First-principles data

[DFT-r2SCAN] near-interfacial V_O defect with one Se atom added, a-SiO₂ on a-InGaZnO₄, model #2, 0.5 angstroms inside the InGaZnO₄ (amorphous) from interface 1 (remark: one site in one model; a metastable level in HSE06; the glass itself may hold the carrier; includes a wider rearrangement of the stack; the same calculation in HSE06 missed its lab check): transition level above valence band of amorphous InGaZnO4 (+2/+1) = 1.10 eV, transition level above valence band of amorphous InGaZnO4 (+1/0) = 0.42 eV
[HISS] O vacancy with 2 added H atoms near the amorphous Al₂O₃/amorphous InGaZnO₄ interface, 1.4 angstroms inside the Al₂O₃ (amorphous) from interface 2 (remark: one site in one model; the passivant doesn't stay bonded at the defect; includes a wider rearrangement of the stack; an unsure charge correction; the same calculation in HSE06 missed its lab check): transition level above valence band of amorphous InGaZnO4 (+4/+2) = 2.98 eV